Computed values

gaseous ZrH(iPr)3 (name: hydridotriisopropylzirconium) was studied in ωB97M-V//ωB97X-D3(BJ), where its C 2p character of the vertically ionized orbital equals 61 %, its H 1s character of the vertically ionized orbital equals 16 %, its Zr 4d character of the vertically ionized orbital equals 14 %, its Zr 5s character of the vertically ionized orbital equals 5 % and its RMS radius of the vertically ionized orbital equals 2.0 Å.